r2SCAN gives Y₃Zn₂Ga (No. 164) ((0001) plane strained biaxially by +2.4%) a volume of 24 Å³/atom.